hydroxylated α-cristobalite SiO2(101) (single silanols, 4.9 OH/nm²), surface O atom (bonded to Si, and to Hf of the adsorbate; 0.3 Å below the adsorbate-free surface's top heavy atom) beside the adsorbed product of the step O-Hf(C5H5)(NMe2)2* + H → O-Hf(C5H5)(NMe2)* + HNMe2 (earlier: HfCp(NMe2)3 binds at O-H and loses NMe2 as HNMe2), coverage 0.61 per nm²; r²SCAN on r²SCAN+rVV10 geometries (remark: the product may have lower forms); Bader effective charge of oxygen in the ground state: -1.48 e; Bader charge on core-ionised O, counting the hole's positive charge: -0.84 e